the aqueous cleavage of the Si-Si bond of SiH(OSiH3)(SiH3)-SiH3 (a cluster model of silicon's native oxide) by acid hydrolysis with H3O⁺ (3 extra explicit H2O, [etchant] = 1 M, direct route, no adduct) was studied in ωB97M-V/SMD//B3LYP-D4 (remark: this method missed its lab check; the change with temperature is unreliable; probably too high, as the hydronium must stay beside the bond), where its activation free energy at 80 °C (largest rise from the reactants or any earlier minimum) equals 174.8 kJ/mol, its log10 of the per-bond transition state theory rate in s⁻¹ at 80 °C in 1 M etchant equals -13.0, its activation free energy at 160 °C (largest rise from the reactants or any earlier minimum) equals 191.6 kJ/mol and its log10 of the per-bond transition state theory rate in s⁻¹ at 160 °C in 1 M etchant equals -10.1.